Computed values

Task: estimate the MACE-MPA-0 (machine-learned potential) result for Ca2ZrPbO6 [P4/mmm, No. 123].
Answer: frequency of the lowest Γ-point optical mode (negative values denote imaginary frequencies) -232.2 cm-1